Computed values

formula; case; theory; remark; O K-edge absorption onset at a cross section of 0.25 Mb [eV]; O K-edge XAS intensity-weighted average energy (IWAE, 528–548 eV) [eV]; X-ray absorption peak energy Ep (O K edge, 1st of 3 peaks) [eV]; energy position of oxygen K-edge XANES peak 2 of 3 [eV]; energy position of peak 3 of 3 in the O K-edge absorption spectrum [eV]
amorphous multicomponent oxide with In, Ga and Zn cations in a mole ratio of 2:1:1; "O atom (neighbours Ga at 2.01 Å (which has 5 O), In at 2.03 Å (4 O), In at 2.27 Å (5 O), In at 2.27 Å (5 O); 2.59 Å from the defect) at an O vacancy (charge 0; the missing O was bonded to 4 In; nearest metals In at 1.7 Å, In at 1.9 Å, In at 2.4 Å, In at 2.7 Å and In at 3.6 Å), spectral broadening 1 eV, measured ZnO peak used as the energy calibration standard"; r2SCAN with half a core hole; "such values missed their lab check; a learned potential made the glass"; 531.20; 538.42; 532.5; 535.0; 538.6
amorphous multicomponent oxide with In, Ga and Zn cations in a mole ratio of 1:2:1; "O atom (neighbours Ga at 1.87 Å (which has 4 O), In at 2.11 Å (5 O), In at 2.22 Å (6 O), In at 2.58 Å (4 O); 2.07 Å from the defect) at an O vacancy (charge 0; the missing O was bonded to 3 In and 1 Ga; nearest metals In at 1.3 Å, Ga at 2.0 Å, In at 2.4 Å, In at 2.5 Å and Zn at 3.1 Å), spectral broadening 1 eV, measured ZnO peak used as the energy calibration standard"; r2SCAN with half a core hole; "such values missed their lab check; a learned potential made the glass"; 531.64; 538.56; 533.6; 537.3; 540.1